Simulation summary

crystal, space group, functional, energy above the other structure by the RPA [meV per atom]
orthorhombic SiP2, Pbam, the RPA on two polymorphs (on r2SCAN's orbitals), 7